Simulation summary

Q: What does r²SCAN give for one additional F atom incorporated in an amorphous Ti42C17N41 matrix (mean over cells, most stable site half filled in equilibrium with ideal F2 gas) (remark: not checked against measurements; a site's energy may be too low, if the glass itself settled; a cell of the glass isn't fully settled; a most stable site has a host atom moved to another place, and a lower one may have been missed; the glass itself settled at a site, which makes this unsure; a learned potential made the glass)?
A: The log10 of the gas pressure in bar (25 °C) is -147.3, the log10 of the gas pressure in bar (100 °C) is -116.0 and the log10 of the gas pressure in bar (400 °C) is -60.6.

Task: estimate the CCSD(T)//ωB97X-D3(BJ) result for gaseous ZrCpBr2 (name: dibromo(cyclopentadienyl)zirconium) (remark: not checked against measurements).
Answer: vertical ionization energy 6.92 eV, adiabatic ionization energy 6.88 eV and vertical electron affinity 0.86 eV

Q: What does transition-state theory on RPBE with PBEsol's prefactor give for one Rh adatom at the A step of Pt(111), the step with a square microfacet (remark: the same calculation in r2SCAN+rVV10 missed its lab check on barriers; functionals disagree on its spin)?
A: The rate per path of descending the step by a hop (25 °C) is 13000 s⁻¹, the rate per path of descending the step by a hop (100 °C) is 590000 s⁻¹, the rate per path of descending the step by a hop (250 °C) is 4.6e+07 s⁻¹ and the rate per path of descending the step by a hop (400 °C) is 5.2e+08 s⁻¹.

Task: estimate the r2SCAN with a full core hole result for an O atom (neighbours Ga at 1.81 Å (which has 4 O), In at 2.14 Å (5 O), In at 2.17 Å (4 O); 3.38 Å from the defect) at an O vacancy (charge 0; the missing O was bonded to 3 In; nearest metals In at 1.8 Å, In at 2.0 Å, In at 2.5 Å, Zn at 3.4 Å and Ga at 3.5 Å) in amorphous InGaZnO_x (In/Ga/Zn molar ratio 2/3/1) (remark: such values missed their lab check; a learned potential made the glass).
Answer: shift of the onset of the O K-edge absorption (relative to the same atom without the defect) -0.35 eV and shift of the centroid of the O K-edge absorption (relative to the same atom without the defect) 0.52 eV

Q: What does r2SCAN ΔSCF on HSE06 geometries give for an O atom (bonded to 2 Si at 1.62 Å with an angle of 147°; 3.4 Å from the defect's centre; 2.5 Å into the amorphous SiO2 from the Si/SiO2 interface at the channel's upper face) at a Si dangling bond (backed by two Si and one O) with added NH2 (charge 0; 0.2 Å into the amorphous SiO2 from the Si/SiO2 interface at the channel's upper face) in a stack of HfO2/SiO2 on a (001)-oriented silicon substrate (remark: atoms' shifts narrowly missed their lab check; one small model of the interface)?
A: The core-level O 1s binding-energy shift (relative to the mean line inside the amorphous SiO2 on the channel's upper face without the defect) is 0.10 eV.

Task: estimate the r2SCAN ΔSCF on r2SCAN+rVV10 geometries result for an O atom (bonded to S) of intact adsorbed MeSO3H on (-111)-oriented monoclinic ZrO2 after surface hydroxylation (4.5 × 10¹⁴ OH/cm² in bridging sites) (coverage 0.75 per nm²) (remark: not checked against measurements; at best metastable, as a reacted form is lower; a bond of the surface opens).
Answer: core-level O 1s binding-energy shift (relative to O bonded to S in gaseous MeSO3H, 1.43 Å from its heavy neighbour) -1.51 eV, initial-state part of the O 1s shift (relative to O bonded to S in gaseous MeSO3H, 1.43 Å from its heavy neighbour) -0.31 eV and final-state (screening) part of the O 1s shift (relative to O bonded to S in gaseous MeSO3H, 1.43 Å from its heavy neighbour) -1.20 eV

Q: What does r2SCAN with HSE06 band edges give for Se on O's site in Zn2SnO4 (P4122) (on the 8d site with 3 Zn + 1 Sn neighbours at a mean 2.04 Å, with the pure elements as reservoirs) (remark: not checked against measurements)?
A: The formation energy with Fermi level in mid gap is 3.75 eV and the most stable charge with Fermi level in mid gap is 0.00 e.

Task: estimate the rev-vdW-DF2 on r2SCAN+rVV10 geometries result for the reaction Si-H + H2S → Si-SH + H2 of one molecule with one Si-H bond in a-Si:H with 10 at.% H (H12Si108 model) (at one 1.49 Å bond picked as typical, with the attacked Si bonded to 1 H and 3 Si, and the leaving H to 1 Si) (remark: not checked against measurements; a learned potential made the glass; other bonds change too; some cells of the glass have a lower form).
Answer: energy of the molecule beside the bond before it reacts (relative to the free gas and the empty glass) 1.31 eV